Calculated properties

KMg3(CO3)4 (R32)
functional: r2SCAN
states at the Fermi level: 0.35 per eV per atom

SrMg4Au2 (No. 136)
functional: r2SCAN
states at the Fermi level: 0.39 per eV per atom